First-principles data

Ge-doped 3C-SiC (F-43m) with 3.7% of the Si sites substituted (1.8×10²¹ cm⁻³), periodic neutral impurities, r2SCAN lattice of the undoped host, spin-orbit coupling neglected by LAK on r2SCAN geometries (remark: not checked against measurements) -> number of free carriers each dopant contributes to the host bands 0.00